First-principles data

## gas-phase reaction GaEt3(NMe3) → GaEt3 + NMe3
a collision-limit estimate on PBE0-D3(BJ) results
remark: not checked against measurements
upper-limit estimate of log10(k∞ / s⁻¹) at T = 200 °C: 10.1
upper-limit estimate of log10(k∞ / s⁻¹) at T = 300 °C: 11.5
upper-limit estimate of log10(k∞ / s⁻¹) at T = 400 °C: 12.5

## gas-phase reaction SnPhCl3 → SnCl3 + Ph
a collision-limit estimate on CCSD(T)//PBE0-D3(BJ) results
remark: not checked against measurements
upper-limit estimate of log10(k∞ / s⁻¹) at T = 200 °C: -16.9
upper-limit estimate of log10(k∞ / s⁻¹) at T = 300 °C: -10.6
upper-limit estimate of log10(k∞ / s⁻¹) at T = 400 °C: -6.1

## the gas-phase reaction SnCl2(NCMe) → SnCl2 + MeCN, NCMe: acetonitrile
a collision-limit estimate on PBE0-D3(BJ) results
remark: not checked against measurements
upper-limit estimate of log10(k∞ / s⁻¹) at T = 200 °C: 10.3
upper-limit estimate of log10(k∞ / s⁻¹) at T = 300 °C: 11.4
upper-limit estimate of log10(k∞ / s⁻¹) at T = 400 °C: 12.2

## gas-phase reaction AlMe2(SiCl3) → AlMe2 + SiCl3
a collision-limit estimate on ωB97M(2)//PBE0-D3(BJ) results
remark: not checked against measurements
upper-limit estimate of log10(k∞ / s⁻¹) at T = 200 °C: -16.6
upper-limit estimate of log10(k∞ / s⁻¹) at T = 300 °C: -10.5
upper-limit estimate of log10(k∞ / s⁻¹) at T = 400 °C: -6.3

## the gas-phase reaction MgCp(nPr) → MgCp + nPr
a collision-limit estimate on ωB97M(2)//PBE0-D3(BJ) results
remark: not checked against measurements
upper-limit estimate of log10(k∞ / s⁻¹) at T = 200 °C: -8.4
upper-limit estimate of log10(k∞ / s⁻¹) at T = 300 °C: -3.7
upper-limit estimate of log10(k∞ / s⁻¹) at T = 400 °C: -0.4

## gas-phase reaction [ZnF2]2 → 2 ZnF2
a collision-limit estimate on r²SCAN-D4//PBE0-D3(BJ) results
remark: not checked against measurements
upper-limit estimate of log10(k∞ / s⁻¹) at T = 200 °C: 2.6
upper-limit estimate of log10(k∞ / s⁻¹) at T = 300 °C: 5.0
upper-limit estimate of log10(k∞ / s⁻¹) at T = 400 °C: 6.7

## gas-phase reaction Ti(vinyl)Cl3 → TiCl3 + vinyl
a collision-limit estimate on PBE0-D3(BJ) results
remark: not checked against measurements
upper-limit estimate of log10(k∞ / s⁻¹) at T = 200 °C: -7.9
upper-limit estimate of log10(k∞ / s⁻¹) at T = 300 °C: -3.3
upper-limit estimate of log10(k∞ / s⁻¹) at T = 400 °C: -0.1

## gas-phase reaction LaPh3 → LaPh2 + Ph
a collision-limit estimate on CCSD(T)//PBE0-D3(BJ) results
remark: not checked against measurements
upper-limit estimate of log10(k∞ / s⁻¹) at T = 200 °C: -17.1
upper-limit estimate of log10(k∞ / s⁻¹) at T = 300 °C: -10.8
upper-limit estimate of log10(k∞ / s⁻¹) at T = 400 °C: -6.4